compound & space group & system & method & result \\
\hline
Sc$_3$In$_3$Ga$_2$N$_8$ & P2/m & (010) plane strained biaxially by +1.2% & PET-OMat-S+D3(BJ) (machine-learned potential) & E$_{strain}$ 3.620 meV/atom; mean biaxial stress (tension positive) 4.236 GPa \\
Ag$_9$Pt & P4/mmm & - & GFN1-xTB (tight binding) & lowest ω$_{opt}$(Γ) (< 0 if imaginary) 25.66 cm^-1 \\